A surface Ru atom (bonded to 6 Al and 4 Ru, and to Mo of the adsorbate; 0.2 Å below the adsorbate-free surface's top heavy atom) beside reacted MoF6 (split into F5Mo (on Al and Ru) and F (on Al and Ru)) on bare, unpassivated (110) RuAl (adsorption density 1.00 nm⁻²) was studied in r²SCAN+rVV10 (remark: other products may be lower), where its shortest bond length Ru-Al equals 2.54 Å, its longest bond length Ru-Al equals 2.73 Å, its shortest bond length Ru-Ru equals 2.71 Å, its longest bond length Ru-Ru equals 2.99 Å and its bond length Ru-Mo (to the adsorbate) equals 2.23 Å.